The W(Si) defect in 4H-CSi (P63mc) (4H polytype, quasi-cubic (k) Si site, neutral, 2 unpaired electrons, 1e20 defects/cm³) was studied in PBEsol (partly with r²SCAN force constants) + T-matrix and Boltzmann transport (remark: the same calculation in r2SCAN missed its lab check; leaves out scattering by the defect's spin or reorientation; from a small supercell, whose images affect the defect strongly), where its mean phonon-defect scattering rate τ⁻¹ at 2 THz from the force-constant perturbation V_K alone equals 0.29 ns⁻¹, its mean phonon-defect scattering rate τ⁻¹ at 3 THz from the force-constant perturbation V_K alone equals 1.8 ns⁻¹, its mean phonon-defect scattering rate τ⁻¹ at 4 THz from the force-constant perturbation V_K alone equals 9.5 ns⁻¹, its mean phonon-defect scattering rate τ⁻¹ at 6 THz from the force-constant perturbation V_K alone equals 100 ns⁻¹, its mean phonon-defect scattering rate τ⁻¹ at 8 THz from the force-constant perturbation V_K alone equals 100 ns⁻¹ and its mean phonon-defect scattering rate τ⁻¹ at 12 THz from the force-constant perturbation V_K alone equals 57 ns⁻¹.
Within PBEsol (partly with r²SCAN force constants) + T-matrix and Boltzmann transport, Cl on O's site in beta-Ga2O3 (C2/m) (threefold (two octahedral Ga neighbors) O site, charge +1, no free-carrier scattering, 1e20 defects/cm³) (remark: the same calculation in r2SCAN missed its lab check on dopants that give free carriers; the defect's scattering is probably a little low; the longest shear waves are probably too slow) is found to have a mean phonon-defect scattering rate τ⁻¹ at 1 THz from the force-constant perturbation V_K alone of 0.17 ns⁻¹.